rev-vdW-DF2 run on loss of one H atom from adsorbed CH₂CCHC to the Ru(101̄1) surface, leaving CHCCHC* and H* (remark: not checked against measurements) finished: reaction energy for separately adsorbed reactants and products = -0.37 eV
r²SCAN+rVV10 run on amorphous HfO2 with 6.7 OH per nm², surface O atom (bonded to H and Hf, and to Mo of the adsorbate; 1.9 Å below the adsorbate-free surface's top heavy atom) beside intact adsorbed MoO2Cl2, coverage 0.84 per nm² (remark: one small patch, and a learned potential made the glass) finished: length of the O–H bond = 0.96 Å, length of the O–Hf bond = 2.22 Å, oxygen–molybdenum bond distance to the adsorbate = 2.07 Å
CCSD(T)//ωB97X-D3(BJ) run on dissociative electron attachment to gas-phase Ca(O₂CH) giving O₂CH⁻ and Ca (remark: not checked against measurements) finished: thermodynamic threshold energy at 0 K = 1.27 eV
rev-vdW-DF2 run on Ni_Si in WSi₂(112) (tetragonal phase, Si termination, depth 0.5 Å) finished: height of Ni relative to the top atomic plane of the clean surface = -0.38 Å, Ni offset from the lattice site = 0.14 Å, shortest d(Ni–Si) = 2.25 Å, shortest d(Ni–W) = 2.70 Å, Bader charge on Ni = -0.43 e, maximum atomic displacement d_max in the host = 0.48 Å
r²SCAN+rVV10 run on fluorinated α-Al₂O₃ (0001) surface with an F coverage of 10.2 nm⁻², reaction Al* + 3 F* + 2 pyridine(g) → Al vacancy + AlF3(py)2(g) (py = pyridine) at a top Al atom (originally bonded to 3 F and 3 O), in a rebuilt form of the surface, 1.37 nm² cell (remark: not checked against measurements; the starting site has a lower form; the surface has many rebuilt forms, and lower ones may exist) finished: overall reaction energy, normalised to the number of atoms removed = 1.82 eV
ωB97M-V/SMD//B3LYP-D4 run on aqueous cleavage of the Si-O bond of Si(OSiH3)(OH)2-OSiH3 (a cluster model of SiO2) by water (helped by NH4⁺), 3 further explicit waters, etchant at 1 mol/L, associative path (remark: this method missed its lab check) finished: Gibbs free energy of activation ΔG‡ at 25 °C for the greatest climb from the reactants or any previously reached minimum = 92.7 kJ/mol, log10 of the Eyring rate constant per bond (s⁻¹) at 25 °C and 1 M etchant = -3.4, Eyring log(k2/M⁻¹ s⁻¹) per bond at 25 °C and infinite dilution = -3.4
ωB97X-D3(BJ) run on product complex of the gas-phase reaction Al(CH3CH(CH3)O)(CH3)2 + Si(OH)(NH2)3 → Al(OSi(NH2)3)(CH3)2 + CH3CH(CH3)OH, singlet; second reactant: a molecular model of a silanol on nitride; surface modeled: silicon nitride finished: r(Al–O) of the scissile bond = 1.94 Å, Mayer bond order of the reaction's scissile Al–O bond = 0.52, r(H–O) of the scissile bond = 2.59 Å, Mayer bond order of the reaction's scissile H–O bond = 0.00, d(Al–O) for the bond formed by the reaction = 1.76 Å, Al–O Mayer BO (bond made in the reaction) = 0.93
HSE06 ΔSCF on r²SCAN+rVV10 geometries run on silanol-terminated SiO₂ (α-cristobalite, (101) face) with 4.9 single ≡Si–OH sites per nm², N atom (in C16H41HfN4; bonded to H, 2 C and Hf; donating an H bond to O) of reacted Hf(NEt2)4 (turned into C16H41HfN4 (with H from the slab, on O)), coverage 0.61 per nm² (remark: its lab check passed, but had no case like this; other products may be lower) finished: N 1s binding energy (referenced to the vacuum level of the adsorbate-free surface, calibrated to one measured line) = 404.85 eV
r²SCAN+rVV10 run on free-standing (100) slab of antipolar orthorhombic (Pbca) ZrO₂ with 6 cation layers, indexed on a 10.1 × 5.3 × 5.1 Å cell, with 4 H2O taken up on each face per 27 Å² cell (remark: not checked against measurements) finished: average charge from Bader analysis for surface H₂O not attached to any cation = 0.00 e
HSE06 + Boltzmann transport with a constant relaxation time run on Heusler Pd2HfAl (Fm-3m), r2SCAN structure (remark: the same calculation in r2SCAN missed its lab check on Hall coefficients for a constant mean free path; the lattice has imaginary phonons at 295 K in one or more functionals) finished: ordinary Hall coefficient R0 in the weak-field limit at 295 K (negative for electron-like carriers) = 0.532 ×10⁻¹⁰ m³/C
rev-vdW-DF2 run on CoCp(CO)2 adsorbed on Al/Co-terminated CoAl(110) (remark: the program warned about an electronic state) finished: change in zero-point energy upon adsorption = -0.02 eV, net Bader charge of the adsorbate = -0.93 e, adsorption-induced work function shift Δφ for a surface area of 1.6 nm² per adsorbate = -0.30 eV, highest harmonic vibrational frequency of the adsorbate = 3163 1/cm
r²SCAN+rVV10 run on clean RuAl(110) surface, surface Ru atom (bonded to 6 Al and 4 Ru, and to Sn of the adsorbate; level with the adsorbate-free surface's top heavy atom) beside intact adsorbed SnCl4, coverage 1.00 per nm² (remark: partly dissociated, with a bond stretched by over 18%; at best metastable, as a reacted form is lower) finished: smallest bond length d(Ru–Al) = 2.55 Å, longest Ru–Al bond length = 2.58 Å, Ru-Ru bond length (min) = 2.92 Å, length of the longest ruthenium–ruthenium bond = 3.01 Å, ruthenium–tin bond distance to the adsorbate = 2.54 Å
DFT-r2SCAN run on Si-substituted wurtzite Al₀.₇₅Sc₀.₂₅N (cation-site fraction 6.25%) with compensating cation vacancies (cation-site fraction 2.08%), stress-free, one quasi-random Al32Sc12Si3N48 cell (remark: the same calculation in r2SCAN+rVV10 missed its lab check) finished: kt2 (electromechanical coupling) = 14.8 %
optB88-vdW//rev-vdW-DF2 run on loss of one H atom from adsorbed CH₃C(C)CH₃ to the Rh(111) surface, leaving CH₃C(C)CH₂* and H* (remark: the same calculation in rev-vdW-DF2 missed its lab check) finished: forward barrier Ea,fwd, referenced to the adsorbed reactant = 0.80 eV
DFT-r2SCAN run on Si (#227), under a constant hydrostatic pressure of 8 GPa, in tension along [100], other stresses relaxed, stress and strain counted from the hydrostatic state (remark: past the first instability in r2SCAN) finished: length of the most stretched Si–Si bond at 22.5% tensile strain = 2.409 Å, length of the most stretched Si–Si bond at 23.8% tensile strain = 2.412 Å, length of the most stretched Si–Si bond at 25% tensile strain = 2.414 Å, length of the most stretched Si–Si bond at 26.2% tensile strain = 2.414 Å, length of the most stretched Si–Si bond at 27.5% tensile strain = 2.412 Å
PBEsol on r²SCAN+rVV10 geometries run on La_Zr–V_O complex at the 180° (100) domain wall in orthorhombic Pca2_1 ZrO₂, with the tetragonal pattern kept and the polar layers in register, charge +1, defect at (0, 0, 0) and (0.25, -0.25, 0.25) of the non-polar parent's cell, 3-fold O site, one defect per 51 Å² of wall, wall moving with oxygen staying in its cation tetrahedron (remark: not checked against measurements; depends on the cell's width) finished: total barrier to moving the same area of domain wall with no defect present = 0.198 eV
BEEF-vdW on rescaled rev-vdW-DF2 geometries run on P in place of one Co atom in the top plane of the ferromagnetic Co(0001) surface (remark: the same calculation in rev-vdW-DF2 missed its lab check on pure metals) finished: substitution energy of P for Co (P referenced to gas-phase PH₃ minus 3/2 H₂, Co to ferromagnetic bulk Co) = -1.60 eV, energy of segregation from the corresponding site 4.0 Å deep to this site (negative if favorable) = -0.98 eV
ωB97M-V/C-PCM//B3LYP-D4 run on the aqueous cleavage of the Si-N bond of Si(OH)3-NHCH3 (a cluster model of SiCN) by H3PO4, 3 further explicit waters, etchant at 1 mol/L, associative path (remark: this method missed its lab check; the change with temperature is unreliable; ωB97M-V's Si-N barriers are far below those from measured etch rates) finished: log10 of the Eyring rate constant per bond (s⁻¹) at 80 °C and 1 M etchant = 9.5, log10 of the Eyring rate constant per bond (s⁻¹) at 160 °C and 1 M etchant = 10.3
DFT-PBEsol run on planar-constrained hexagonal h-AlN with 8.33% of the cations replaced by Zn and 8.33% by Ti, stress-free, one quasi-random Al40Zn4Ti4N48 cell (remark: not checked against measurements) finished: unit-cell parameter a = 3.321 Å, lattice constant c = 4.205 Å
LAK on r²SCAN geometries run on amorphous InGaZnO4 of low density (5.53 g/cm³), O atom (bonded to 2 In and 1 Ga; 2.84 Å from the defect) at interstitial H (charge -1; as H on metal; nearest metals In at 1.9 Å, In at 2.0 Å, In at 3.6 Å, In at 3.7 Å and In at 3.7 Å) (remark: such values missed their lab check; a learned potential made the glass; usually not the lowest form at this charge) finished: C_Q (e²qQ/h) of ¹⁷O = 4.50 MHz
r²SCAN+rVV10//rev-vdW-DF2 run on SiH₃CH₃(ads) → CH₃(ads) + SiH₃(ads) on CoSi₂(111) with Si termination (remark: the same calculation in rev-vdW-DF2 missed its lab check) finished: forward barrier Ea,fwd, referenced to the adsorbed reactant = 1.65 eV, apparent activation energy relative to the gas-phase reactant = 1.37 eV
LAK + Boltzmann transport with a constant mean free path run on Pt₅Ca (#191), r2SCAN structure (remark: the same calculation in r2SCAN missed its lab check; the mean Hall coefficient's sign depends on the scattering that is assumed) finished: ordinary RH (B ∥ a, B → 0, 295 K) = -2.22 ×10⁻¹⁰ m³/C, ordinary part of the weak-field Hall coefficient at 295 K for H//c (RH < 0 if electron-like) = -0.518 ×10⁻¹⁰ m³/C, 295 K ordinary Hall coeff. (low field, avg. over directions, − for electrons, + for holes) = -1.66 ×10⁻¹⁰ m³/C
ωB97M-V//ωB97X-D3(BJ) run on the gas-phase dissociation NbOF2⁻ → NbF2 + O⁻ (remark: not checked against measurements) finished: energy change on dissociation at 0 K = 7.26 eV
LAK + Boltzmann transport with a constant mean free path run on ReSi (P213), r2SCAN structure (remark: the same calculation in r2SCAN missed its lab check; the mean Hall coefficient's sign depends on the scattering that is assumed) finished: ordinary Hall coefficient R0 in the weak-field limit at 295 K (negative for electron-like carriers) = 0.292 ×10⁻¹⁰ m³/C